Calculated properties

formula & symmetry & method & result \\
\hline
RuPtZnAl & F-43m & HISS & elastic stiffness c44 133.3 GPa; ν_VRH 0.264; longitudinal acoustic velocity (polycrystalline average) 5.692 km/s; transverse wave speed c_T in a polycrystalline solid 3.223 km/s; θ_D from elastic constants 449.2 K \\
CuIn3As2Se2 & P-4m2 & r²SCAN & elastic stiffness c44 33.96 GPa; ν_VRH 0.309; longitudinal acoustic velocity (polycrystalline average) 4.037 km/s; transverse wave speed c_T in a polycrystalline solid 2.123 km/s; θ_D from elastic constants 236.9 K \\
Al5As4Sb & I-4 & GFN1-xTB (tight binding) & elastic stiffness c44 36.08 GPa; ν_VRH 0.331; hardness (Vickers, empirical estimate) 3.925 GPa; longitudinal acoustic velocity (polycrystalline average) 4.985 km/s; transverse wave speed c_T in a polycrystalline solid 2.507 km/s; θ_D from elastic constants 297.2 K \\
NiTaP2 & P63/mmc & SevenNet-l3i5 (machine-learned potential) & elastic stiffness c44 121.1 GPa; ν_VRH 0.303; longitudinal acoustic velocity (polycrystalline average) 5.825 km/s; transverse wave speed c_T in a polycrystalline solid 3.094 km/s; θ_D from elastic constants 425.8 K \\
CdB2GeO6 & R-3 & SevenNet-0 (machine-learned potential) & elastic stiffness c44 38.31 GPa; ν_VRH 0.304; longitudinal acoustic velocity (polycrystalline average) 6.588 km/s; transverse wave speed c_T in a polycrystalline solid 3.493 km/s; θ_D from elastic constants 537.4 K \\
ZrHfMo & I4mm & MACE-MPA-0 (machine-learned potential) & elastic stiffness c44 28.20 GPa; ν_VRH 0.378; longitudinal acoustic velocity (polycrystalline average) 3.982 km/s; transverse wave speed c_T in a polycrystalline solid 1.765 km/s; θ_D from elastic constants 217.3 K \\
BaZn2GeAs & I4mm & SevenNet-0 (machine-learned potential) & elastic stiffness c44 10.98 GPa; ν_VRH 0.388; longitudinal acoustic velocity (polycrystalline average) 3.295 km/s; transverse wave speed c_T in a polycrystalline solid 1.411 km/s; θ_D from elastic constants 166.5 K \\
TaSiP & P4/nmm & PET-MAD-S 1.6 (machine-learned potential) & elastic stiffness c44 76.00 GPa; ν_VRH 0.249; longitudinal acoustic velocity (polycrystalline average) 5.937 km/s; transverse wave speed c_T in a polycrystalline solid 3.431 km/s; θ_D from elastic constants 459.6 K \\
TlGeSbI6 & P312 & PET-OMat-S (machine-learned potential) & elastic stiffness c44 5.39 GPa; ν_VRH 0.309; longitudinal acoustic velocity (polycrystalline average) 1.988 km/s; transverse wave speed c_T in a polycrystalline solid 1.044 km/s; θ_D from elastic constants 97.39 K \\
Zr2HfIn3 & P4/mmm & PET-OMAD-S (machine-learned potential) & elastic stiffness c44 81.36 GPa; ν_VRH 0.294; longitudinal acoustic velocity (polycrystalline average) 4.175 km/s; transverse wave speed c_T in a polycrystalline solid 2.253 km/s; θ_D from elastic constants 271.2 K \\
Ga2AlPAs2 & I-4m2 & GFN1-xTB (tight binding) & elastic stiffness c44 39.13 GPa; ν_VRH 0.283; hardness (Vickers, empirical estimate) 4.734 GPa; longitudinal acoustic velocity (polycrystalline average) 4.946 km/s; transverse wave speed c_T in a polycrystalline solid 2.719 km/s; θ_D from elastic constants 318.9 K \\
ScCo3B & Pm-3m & GGA-PBEsol & elastic stiffness c44 82.00 GPa; maximum local spin moment 0.418 μ_B; ν_VRH 0.270; longitudinal acoustic velocity (polycrystalline average) 7.095 km/s; transverse wave speed c_T in a polycrystalline solid 3.983 km/s; θ_D from elastic constants 592.4 K \\
Cs2KAlH6 & Fm-3m & GGA-PBEsol & elastic stiffness c44 16.81 GPa; ν_VRH 0.206; longitudinal acoustic velocity (polycrystalline average) 3.743 km/s; transverse wave speed c_T in a polycrystalline solid 2.278 km/s; θ_D from elastic constants 293.5 K \\
PbZnTe2 & P3m1 & rVV10 & elastic stiffness c44 5.96 GPa; ν_VRH 0.316 \\
hexagonal Na3P & P63/mmc & PET-OMAD-S (machine-learned potential) & elastic stiffness c44 11.10 GPa; ν_VRH 0.251; longitudinal acoustic velocity (polycrystalline average) 4.961 km/s; transverse wave speed c_T in a polycrystalline solid 2.860 km/s; θ_D from elastic constants 331.6 K \\
ordered CuS0.5Te0.5 & P-4m2 & PET-OMat-S (machine-learned potential) & elastic stiffness c44 23.21 GPa; ν_VRH 0.408; longitudinal acoustic velocity (polycrystalline average) 3.981 km/s; transverse wave speed c_T in a polycrystalline solid 1.568 km/s; θ_D from elastic constants 191.5 K \\